DFT results

Calculations on a two-atom system of uncharged Ca and Ga in free space (lowest electronic state found) with scalar-relativistic r2SCAN yield an energy of the second-lowest electron configuration found relative to the lowest at r = 0.25 Å of 0.79 eV, an energy of the second-lowest electron configuration found relative to the lowest at r = 0.45 Å of 0.02 eV, an energy of the second-lowest electron configuration found relative to the lowest at r = 0.5 Å of 0.34 eV, an energy of the second-lowest electron configuration found relative to the lowest at r = 0.6 Å of 0.97 eV, an energy of the second-lowest electron configuration found relative to the lowest at r = 0.7 Å of 0.39 eV and an energy of the second-lowest electron configuration found relative to the lowest at r = 0.8 Å of 0.45 eV. Calculations on the reactant complex of the gas-phase ligand exchange NiCp2 + AlH3 → NiHCp + AlH2Cp (triplet) with PBE0-D3(BJ)//ωB97X-D3(BJ) (remark: not checked against measurements) yield a ΔH_298 with respect to the isolated reactants of -19.6 kJ mol⁻¹. With DFT (r2SCAN), we obtain for an O atom (bonded to 2 Ga and 1 Zn; 2.89 Å from the defect) at an O vacancy holding one H (charge +1; as H on metal; the missing O was bonded to 1 Ga and 2 Zn; nearest metals Ga at 1.7 Å, Zn at 1.8 Å, Zn at 2.4 Å, Zn at 3.3 Å and Zn at 3.4 Å) in amorphous InGaZnO4 of low density (5.53 g/cm³) (remark: such values missed their lab check; a learned potential made the glass) a ¹⁷O NMR quadrupolar coupling parameter C_Q of 5.35 MHz and a quadrupolar asymmetry of 0.76. Calculations on a slab model of the antipolar orthorhombic Pbca HfO<sub>2</sub> (100) surface (free-standing, 4 cation layers) (indexed on a 10.0 × 5.2 × 5.0 Å cell, bare) with r2SCAN+rVV10 (remark: not checked against measurements; it may have no barrier to the lower form; only metastable) yield a mean bond length of surface oxygen with 2 cation neighbours of 1.98 angstrom, an average net atomic charge (Bader) of surface oxygen with 2 cation neighbors of -1.23 e, a mean bond length of surface oxygen with 4 cation neighbours of 2.21 angstrom and an average net atomic charge (Bader) of surface oxygen with 4 cation neighbors of -1.36 e.